DFT results

With r2SCAN on HSE06 geometries, we obtain for Zr on Al's site next to interstitial N in wurtzite AlN [P63mc] (charge +1, spin 1/2, about C1 symmetry, nucleus: N with 4 Al at 1.86 to 1.90 Å, 3.73 Å from the atom with the most spin) (remark: in a test radical the isotropic part was over 25% off the all-electron value) an isotropic ¹⁴N hyperfine coupling a of 6.17 MHz and an axial ¹⁴N hyperfine coupling b (A∥ = a + 2b) of 1.61 MHz.
With PBEsol on HSE06 geometries, we obtain for a Cr-on-Ga substitution (CrGa) in wurtzite gallium(III) nitride (charge -1, spin 2, about C3v symmetry, nucleus: N with 3 Ga at 1.89 to 1.91 Å and 1 Cr at 2.10 Å, 2.1 Å from the atom with the most spin, mean of 3 alike) an isotropic ¹⁴N hyperfine coupling a of -0.02 MHz, an axial ¹⁴N hyperfine coupling b (A∥ = a + 2b) of -0.34 MHz, a quadrupole coupling eQVzz/h of ¹⁴N of -1.42 MHz and a net spin on the atom (in its Voronoi cell) of 0.055 electrons.
With r2SCAN on HSE06 geometries, we obtain for N on O's site next to interstitial Cu in monoclinic HfO2 [P21/c] (charge -1, spin 1/2, on the O site with 4 Hf at a mean 2.20 Å, about C1 symmetry, nucleus: N with 1 Cu at 2.11 Å and 4 Hf at 2.14 to 2.22 Å, part of the defect, 2.11 Å from the atom with the most spin) (remark: this charge is never the stable one; in a test radical the isotropic part was over 25% off the all-electron value) an isotropic ¹⁴N hyperfine coupling a of 1.01 MHz and an axial ¹⁴N hyperfine coupling b (A∥ = a + 2b) of 0.60 MHz.
With HSE06, we obtain for the Be–Be complex (BeB–BeB) in h-boron nitride [P6₃/mmc, #194] (at the measured lattice, charge 0, spin 1, about C1 symmetry, nucleus: N with 2 B at 1.42 to 1.43 Å and 1 Be at 1.60 Å, 2.54 Å from the atom with the most spin) an isotropic ¹⁴N hyperfine coupling a of 9.01 MHz, an axial ¹⁴N hyperfine coupling b (A∥ = a + 2b) of 3.96 MHz, a quadrupole coupling eQVzz/h of ¹⁴N of -1.20 MHz, a field-gradient asymmetry η of 0.52, a net spin on the atom (in its Voronoi cell) of 0.146 electrons and a net s spin on the atom (in its PAW sphere) of 0.008 electrons.
With DD-PBE0 on HSE06 geometries, we obtain for the Ca–N complex (CaY–NO) in cubic yttria [Ia-3, #206] (charge +1, spin 1/2, on the Y site with 6 O at a mean 2.28 Å, about C1 symmetry, nucleus: N with 1 O at 1.39 Å, 1 Ca at 2.36 Å and 2 Y at 2.45 to 2.61 Å, part of the defect and with the most spin) an isotropic ¹⁴N hyperfine coupling a of 23.9 MHz, an axial ¹⁴N hyperfine coupling b (A∥ = a + 2b) of 35.2 MHz, a quadrupole coupling eQVzz/h of ¹⁴N of -7.60 MHz and a net spin on the atom (in its Voronoi cell) of 0.718 electrons.
Calculations on a Sc-on-Si substitution (ScSi) in sinoite (disilicon dinitride oxide) (charge 0, spin 1/2, about C1 symmetry, nucleus: N with 3 Si at 1.72 to 1.73 Å, 2.76 Å from the atom with the most spin) with PBEsol on HSE06 geometries yield an isotropic ¹⁴N hyperfine coupling a of 0.78 MHz, an axial ¹⁴N hyperfine coupling b (A∥ = a + 2b) of 3.13 MHz, a quadrupole coupling eQVzz/h of ¹⁴N of -1.62 MHz and a net spin on the atom (in its Voronoi cell) of 0.060 electrons.
With DD-PBE0 on HSE06 geometries, we obtain for B on Si's site next to Ge on Si's site in beta-Si3N4 [P63/m] (charge 0, spin 1/2, about Cs symmetry, nucleus: N with 3 Si at 1.74 to 1.75 Å, 2.81 Å from the atom with the most spin, mean of 2 alike) an isotropic ¹⁴N hyperfine coupling a of 5.63 MHz, an axial ¹⁴N hyperfine coupling b (A∥ = a + 2b) of 4.63 MHz, a quadrupole coupling eQVzz/h of ¹⁴N of -1.53 MHz and a net spin on the atom (in its Voronoi cell) of 0.079 electrons.
With PBEsol on HSE06 geometries, we obtain for the Hf–N complex (HfLa–NO) in hexagonal lanthana [P-3m1, #164] (charge +1, spin 1/2, on the O site with 6 La at a mean 2.73 Å, about C1 symmetry, nucleus: N with 1 Hf at 2.32 Å, 1 O at 2.63 Å and 5 La at 2.65 to 3.28 Å, part of the defect and with the most spin) (remark: this charge is never the stable one) an isotropic ¹⁴N hyperfine coupling a of 16.0 MHz, an axial ¹⁴N hyperfine coupling b (A∥ = a + 2b) of 31.9 MHz, a quadrupole coupling eQVzz/h of ¹⁴N of 5.10 MHz and a net spin on the atom (in its Voronoi cell) of 0.773 electrons.
With PBEsol on HSE06 geometries, we obtain for the N–Si complex (NO–SiZr) in monoclinic zirconium dioxide [P2₁/c, #14] (charge +2, spin 1/2, on the O site with 3 Zr at a mean 2.09 Å, about C1 symmetry, nucleus: N with 1 O at 1.36 Å, 1 Si at 1.84 Å and 1 Zr at 2.24 Å, part of the defect and with the most spin) an isotropic ¹⁴N hyperfine coupling a of 24.3 MHz, an axial ¹⁴N hyperfine coupling b (A∥ = a + 2b) of 36.3 MHz and a net spin on the atom (in its Voronoi cell) of 0.670 electrons.